{"compound": "α-cristobalite SiO2(101) with 4.9 single silanols per nm²", "system": "band of the umbrella of CH3 bonded to Si (3 modes per cell) at the reacting site before the step O-SiMe3* + HfCl4 → O-HfCl3* + SiMe3Cl (earlier: SiMe3(NMe2) binds at O-H and loses NMe2 as HNMe2), 1.6 nm² cell", "method": "r2SCAN+rVV10", "remark": "such values missed their lab check in r2SCAN+rVV10", "harmonic wavenumber of the band's lowest mode [cm-1]": 1268, "harmonic wavenumber of the band's highest mode [cm-1]": 1279}